orthorhombic Cu3CSe (space group Amm2), under uniaxial strain of +0.8% in the [010] direction | PET-MAD-S 1.6 (machine-learned potential) | volume 13 Å³/atom
trigonal Sn4Si4C5Ge3 (space group P3m1), external pressure of 6 GPa | rev-vdW-DF2 | lattice constant a 3.379 Å | lattice constant c 26.27 Å | density 5.530 g/cm³ | mean distance to the nearest neighbour 2.075 Å | shortest distance from Ge to its first shell of neighbours 2.255 Å | longest distance from Ge to its first shell of neighbours 2.685 Å
Cs2AgInCl6 double perovskite, uniaxial strain ∥ [111]: +2%, transverse dimensions constant | GGA-PBEsol | mean electron mass 0.26 m_e
InGaSe2 (space group P-3m1), -1.2% biaxial strain in the (0001) plane | PET-OMAD-S+D3(BJ) (machine-learned potential) (remark: without LO-TO splitting) | top optical phonon 275 cm-1